Calculated properties

Formula  Symmetry  Method  Result
NbS2Br2  #2  HSE06  calculated least direct gap 2.47 eV; calculated band gap with spin-orbit coupling 2.43 eV
Ba2Eu2ZnPtO8  #62  HSE06  calculated least direct gap 2.81 eV
In2GeS4  #12  HSE06  calculated least direct gap 1.73 eV; calculated band gap with spin-orbit coupling 1.15 eV
K2ZrWN4  I-4  HSE06  calculated least direct gap 3.55 eV; calculated band gap with spin-orbit coupling 3.49 eV; calculated least direct gap with spin-orbit coupling 3.53 eV
spinel ZnIn2O4  -  HSE06  calculated least direct gap 2.97 eV; calculated band gap with spin-orbit coupling 2.95 eV
Ba3Fe2Ta6O21  C2/c  HSE06  calculated least direct gap 3.88 eV; calculated band gap with spin-orbit coupling 3.71 eV
PbSnCl4  #14  HSE06  calculated least direct gap 3.41 eV; calculated band gap with spin-orbit coupling 2.63 eV; calculated least direct gap with spin-orbit coupling 2.63 eV
CsF3  R-3m  HSE06  calculated least direct gap 4.10 eV; calculated band gap with spin-orbit coupling 4.03 eV